Calculated properties

Task: estimate the r²SCAN+rVV10 result for a surface O atom (bonded to H and Si; donating an H bond to O; 0.3 Å below the surface's top heavy atom; one of 8 alike) of α-cristobalite SiO2(101) with 4.9 single silanols per nm².
Answer: O–H bond length 0.97 Å, O–Si bond length 1.63 Å and H···O distance as donor D in D–H···O 2.30 Å

Q: What does r²SCAN+rVV10 give for a surface O atom (bonded to H and 2 Al, and to Al of the adsorbate; donating 2 H bonds to O; level with the adsorbate-free surface's top heavy atom) beside intact adsorbed AlCl on hydroxylated α-Al2O3(0001), with 15.3 bridging OH per nm² (coverage 0.73 per nm²) (remark: partly dissociated, with a bond stretched by over 18%)?
A: The O–H bond length is 0.98 Å, the d_min(O–Al) is 1.87 Å, the largest bonded O–Al distance is 2.02 Å, the oxygen–aluminum bond distance to the adsorbate is 2.01 Å and the min. donated HB length (H···O) is 1.98 Å.